Computed values

According to r2SCAN+rVV10, ThOsH6 [R-3m] has a cell volume per atom of 9 A^3/atom.

At the r2SCAN meta-GGA level, MgGa2SiN4 [I-42m] shows a cell volume per atom of 11 A^3/atom.

According to DFT (PBEsol), ordered In0.75Al0.25P0.25Sb0.75 [P3m1] has a cell volume per atom of 31 A^3/atom.

At the r2SCAN meta-GGA level, ordered Au2Sn0.5Si0.5Bi2 [Pm] (-0.75% biaxial strain in the (001) plane) shows a cell volume per atom of 26 A^3/atom.

According to WC, ZrCu2Ge [Fm-3m] has a cell volume per atom of 15 A^3/atom.

According to PET-OMat-S (machine-learned potential), Sc2HfZnN [P4/mmm] has a cell volume per atom of 17 A^3/atom.

At the r2SCAN meta-GGA level, ordered MgTe0.5S0.25Se0.25 [Pmm2] shows a cell volume per atom of 29 A^3/atom.

At the r2SCAN+SOC level, Ta2N [P-31m] shows a cell volume per atom of 13 A^3/atom.

At the DFT (PBEsol) level, Ga5P4Bi [R3m] shows a cell volume per atom of 22 A^3/atom.

At the DFT-LDA level, In4BAs2PSb2 [Cm] (-1.6% biaxial strain in the (001) plane) shows a cell volume per atom of 25 A^3/atom.

At the rVV10 level, In3GaSe4 [R3m] (-1.5% biaxial strain in the (0001) plane) shows a cell volume per atom of 29 A^3/atom.

At the r2SCAN meta-GGA level, PtAg [P-3m1] shows a cell volume per atom of 16 A^3/atom.

At the PET-OMat-S (machine-learned potential) level, Ni5In [Cmmm] shows a cell volume per atom of 12 A^3/atom.

According to HISS, Sc4BiSb3S4 [I4mm] has a cell volume per atom of 23 A^3/atom.

According to SOGGA, Nb2AuC [R-3m] has a cell volume per atom of 15 A^3/atom.

At the BEEF-vdW level, KGaSi [P63/mmc] shows a cell volume per atom of 28 A^3/atom.

At the HISS level, La2AsTe [P4/mmm] shows a cell volume per atom of 32 A^3/atom.

According to PET-OMat-S (machine-learned potential), OsB [P-6m2] has a cell volume per atom of 10 A^3/atom.

At the r2SCAN meta-GGA level, ordered Na0.5Li0.5AuF4 [C2/m] (+3.6% biaxial strain in the (001) plane) shows a cell volume per atom of 15 A^3/atom.

According to r2SCAN meta-GGA, ordered Cs0.5K0.5CaP [P4mm] has a cell volume per atom of 33 A^3/atom.

According to rMS-RPBEl, Ti4N3 [Cmmm] has a cell volume per atom of 11 A^3/atom.

At the r2SCAN meta-GGA level, Cs2AgRhH6 [P-3m1] shows a cell volume per atom of 18 A^3/atom.

At the AM05 level, ordered Zn0.5Cd0.5Se0.5Te0.25S0.25 [P1] shows a cell volume per atom of 26 A^3/atom.

According to DFT (PBEsol), ordered BaZn0.5Cd1.5Ge2 [C222] has a cell volume per atom of 23 A^3/atom.

According to HSE03, SrAuO2 [R-3m] (remark: doubtful: the cell isn't fully relaxed) has a cell volume per atom of 20 A^3/atom.

At the DFT (PBEsol) level, CoPd2Al3 [P4/mmm] shows a cell volume per atom of 13 A^3/atom.

According to r2SCAN meta-GGA, Cu2OSe [I-42d] has a cell volume per atom of 15 A^3/atom.

At the MACE-MPA-0 (machine-learned potential) level, La2LuY3Bi6 [C2/m] shows a cell volume per atom of 33 A^3/atom.

At the DFT (PBEsol) level, MnFe2Co3 [P4/mmm] (-1.2% biaxial strain in the (110) plane) shows a cell volume per atom of 11 A^3/atom.

According to rVV10, ZrS3 [P21/m] has a cell volume per atom of 21 A^3/atom.

According to DFT-LDA, AuCd5 [P-62m] has a cell volume per atom of 19 A^3/atom.

According to r2SCAN meta-GGA, Sc2MnAgC [P4/mmm] (+1% uniaxial strain along [001]) has a cell volume per atom of 16 A^3/atom.